Calculated properties

Task: estimate the transition-state theory with Eckart tunneling on ωB97M-V//ωB97X-D3(BJ) result for the gas-phase ligand exchange Mo(CH2CHCH2)Cp(CO)2 + Al(C2H5)3 → Mo(C2H5)Cp(CO)2 + Al(CH2CHCH2)(C2H5)2 (remark: not checked against measurements).
Answer: log10 of the rate constant in cm³ molecule⁻¹ s⁻¹ (100 °C, high-pressure limit) -31.0, log10 of the rate constant in cm³ molecule⁻¹ s⁻¹ (200 °C, high-pressure limit) -27.8, log10 of the rate constant in cm³ molecule⁻¹ s⁻¹ (300 °C, high-pressure limit) -25.7 and log10 of the rate constant in cm³ molecule⁻¹ s⁻¹ (400 °C, high-pressure limit) -24.2

Q: What does transition-state theory with Eckart tunneling on ωB97M-V//ωB97X-D3(BJ) give for the silyl-transfer reaction HfI4 + Si2Cl6 → Hf(SiCl3)I3 + SiCl3I in the gas phase (remark: not checked against measurements)?
A: The log10 of the rate constant in cm³ molecule⁻¹ s⁻¹ (100 °C, high-pressure limit) is -41.9, the log10 of the rate constant in cm³ molecule⁻¹ s⁻¹ (200 °C, high-pressure limit) is -36.4, the log10 of the rate constant in cm³ molecule⁻¹ s⁻¹ (300 °C, high-pressure limit) is -32.7 and the log10 of the rate constant in cm³ molecule⁻¹ s⁻¹ (400 °C, high-pressure limit) is -30.2.

Q: What does transition-state theory with Eckart tunneling on PW6B95-D3(BJ)//ωB97X-D3(BJ) give for the gas-phase protolysis Ta(CH3O)3F2 + CH3OH → Ta(CH3O)4F + HF (remark: the same calculation in ωB97M-V missed its lab check on rates; a lower saddle may exist)?
A: The log10 of the rate constant in cm³ molecule⁻¹ s⁻¹ (100 °C, high-pressure limit) is -16.6, the log10 of the rate constant in cm³ molecule⁻¹ s⁻¹ (200 °C, high-pressure limit) is -16.3, the log10 of the rate constant in cm³ molecule⁻¹ s⁻¹ (300 °C, high-pressure limit) is -16.0 and the log10 of the rate constant in cm³ molecule⁻¹ s⁻¹ (400 °C, high-pressure limit) is -15.8.

Q: What does transition-state theory with Eckart tunneling on PW6B95-D3(BJ)//ωB97X-D3(BJ) give for the protonolysis reaction GeCl3OH(g) + H2O(g) → GeCl2(OH)2(g) + HCl(g) (remark: the same calculation in ωB97M-V missed its lab check on rates)?
A: The log10 of the rate constant in cm³ molecule⁻¹ s⁻¹ (100 °C, high-pressure limit) is -24.6, the log10 of the rate constant in cm³ molecule⁻¹ s⁻¹ (200 °C, high-pressure limit) is -22.4, the log10 of the rate constant in cm³ molecule⁻¹ s⁻¹ (300 °C, high-pressure limit) is -21.0 and the log10 of the rate constant in cm³ molecule⁻¹ s⁻¹ (400 °C, high-pressure limit) is -19.9.

Q: What does transition-state theory with Eckart tunneling on r2SCAN-D4//ωB97X-D3(BJ) give for the bimolecular gas-phase abstraction step O + Zn(C2H5)2 → Zn(CH3CH)(C2H5) + OH (remark: in ωB97M-V at 300 °C it's limited by collisions, so only an upper bound; overstated, as the saddle lies below the reactants; the pair may be trapped as a complex)?
A: The log10 of the rate constant in cm³ molecule⁻¹ s⁻¹ (100 °C, high-pressure limit) is -9.2, the log10 of the rate constant in cm³ molecule⁻¹ s⁻¹ (200 °C, high-pressure limit) is -9.2, the log10 of the rate constant in cm³ molecule⁻¹ s⁻¹ (300 °C, high-pressure limit) is -9.1 and the log10 of the rate constant in cm³ molecule⁻¹ s⁻¹ (400 °C, high-pressure limit) is -9.1.

Q: What does transition-state theory with Eckart tunneling on CCSD(T)//ωB97X-D3(BJ) give for the protonolysis reaction SiBr2(NH2)2(g) + NH3(g) → SiBr(NH2)3(g) + HBr(g) (remark: the same calculation in ωB97M-V missed its lab check on rates; a lower saddle may exist; its basis overbinds saddles with such heavy atoms, so the barrier is probably too low)?
A: The log10 of the rate constant in cm³ molecule⁻¹ s⁻¹ (100 °C, high-pressure limit) is -14.4, the log10 of the rate constant in cm³ molecule⁻¹ s⁻¹ (200 °C, high-pressure limit) is -14.4, the log10 of the rate constant in cm³ molecule⁻¹ s⁻¹ (300 °C, high-pressure limit) is -14.3 and the log10 of the rate constant in cm³ molecule⁻¹ s⁻¹ (400 °C, high-pressure limit) is -14.2.

Q: What does transition-state theory with Eckart tunneling on ωB97M-V//ωB97X-D3(BJ) give for the bimolecular oxidative-addition reaction between IrCl3(g) and CH3CH2I(g) producing Ir(C2H5)Cl3I(g) (remark: this method missed its lab check on rates; part of the path wasn't followed, so the barrier may be higher; needs a change of spin, so may be far slower; another path, which needs no crossing of spins, may set the rate; overstated, as the saddle lies below the reactants; may be far slower at low pressure; strong spin-orbit coupling is left out; backside and radical paths weren't searched)?
A: The log10 of the rate constant in cm³ molecule⁻¹ s⁻¹ (100 °C, singlet path, high-pressure limit) is -15.1, the log10 of the rate constant in cm³ molecule⁻¹ s⁻¹ (200 °C, singlet path, high-pressure limit) is -15.3, the log10 of the rate constant in cm³ molecule⁻¹ s⁻¹ (300 °C, singlet path, high-pressure limit) is -15.3 and the log10 of the rate constant in cm³ molecule⁻¹ s⁻¹ (400 °C, singlet path, high-pressure limit) is -15.4.

Task: estimate the transition-state theory with Eckart tunneling on r2SCAN-D4//ωB97X-D3(BJ) result for the metathesis reaction IrCl(CO)3 + SiH(CH3)3 → IrH(CO)3 + SiCl(CH3)3 in the gas phase (remark: not checked against measurements).
Answer: log10 of the rate constant in cm³ molecule⁻¹ s⁻¹ (100 °C, high-pressure limit) -19.7, log10 of the rate constant in cm³ molecule⁻¹ s⁻¹ (200 °C, high-pressure limit) -18.9, log10 of the rate constant in cm³ molecule⁻¹ s⁻¹ (300 °C, high-pressure limit) -18.3 and log10 of the rate constant in cm³ molecule⁻¹ s⁻¹ (400 °C, high-pressure limit) -17.9